Simulation summary

crystal, space group, theory, result
AtCl₅V₂, Pm, r²SCAN+U+rVV10, mean Bader atomic volume of vanadium 9.6 Å³; mean Bader atomic volume of astatine 45.4 Å³; mean Bader atomic volume of chlorine 30.3 Å³
potassium sulfide K₂S₂, P-62m, r²SCAN+rVV10, energy offset between the first and second valence bands 0.00 eV
yttrium cobalt gallium germanide Y₂CoGa₄Ge₂, I4/mmm, r²SCAN, average imaginary part of the interband relative permittivity (800–2500 nm) 22
gadolinium aluminum germanide Gd₂AlGe₂, C2/c, r²SCAN, second-order elastic constant C11 134 GPa; second-order elastic constant C12 44.5 GPa; second-order elastic constant C13 43.8 GPa; second-order elastic constant C22 177 GPa; second-order elastic constant C23 43.4 GPa; second-order elastic constant C33 170 GPa
Nd-Mg compound NdMg₁₂, I4/mmm, r²SCAN, second-order elastic constant C11 94.1 GPa; second-order elastic constant C12 8.7 GPa; second-order elastic constant C13 21.6 GPa; second-order elastic constant C33 75.1 GPa; second-order elastic constant C44 32.1 GPa; second-order elastic constant C66 25.6 GPa
La-Pd-Zn compound La₂Pd₅Zn₃, Ibam, r²SCAN, density of states at the Fermi level 0.48 per eV per atom
Ac-Am compound Ac₅Am, Cmmm, r²SCAN, density of states at the Fermi level 1.16 per eV per atom
C6H4HgN4S2, C2/c, HSE06, computed VBM–CBM gap 3.49 eV
lanthanum scandium zinc oxide La₂ScZnO, P4/mmm, r²SCAN, mean Bader atomic volume of lanthanum 26.3 Å³; mean Bader atomic volume of scandium 18.2 Å³; mean Bader atomic volume of zinc 30.9 Å³; mean Bader atomic volume of oxygen 12.5 Å³
Ni3Rh4Ir2, C2/m, r²SCAN, E_form 0.02 eV atom⁻¹
silver bismuth oxide AgBi₂O₄, P4/ncc, r²SCAN, electron density-of-states effective mass 6.6 m0; effective conduction band density of states (300 K) 4.3e+20 cm⁻³; energy separation to the next conduction band of the same spin 0.00 eV; hole effective mass 5.0 m0; density of states effective mass of holes 6.1 m0; hole effective density of states (Nv) at 300 K 3.8e+20 cm⁻³
Y-Ni-Al compound Y₂Ni₄Al₅, Fmmm, r²SCAN, "plasma frequency 3.29 eV; root mean square (RMS) electron velocity on the Fermi surface 4.15 ×10⁵ m/s; resistivity–mean free path product (ρλ) 20.1 ×10⁻¹⁶ Ω m²; minimum unscreened plasma frequency 2.89 eV; ω_p,max 3.57 eV; resistivity–mean free path product along the best axis 17.5 ×10⁻¹⁶ Ω m²"
O₈P₄, C2/c, r²SCAN+rVV10 shifted to the HSE06 gap, refractive index n for 589 nm light polarised at 16° to the c axis 1.67; refractive index n_b at 589 nm 1.72; principal refractive index at 589 nm (24° from a) 1.75
Ag2InTe3, Cc, HSE06, bandgap calculated with spin–orbit coupling (SOC) 0.00 eV
yttrium scandium telluride YScTe₂, R-3m, r²SCAN+rVV10, "ε″ (interband, 3 eV) 3.3; ε″ (interband, 5 eV) 9.2"
sodium copper chloride Na₆CuCl₈, I4/mmm, r²SCAN, E_form -1.81 eV atom⁻¹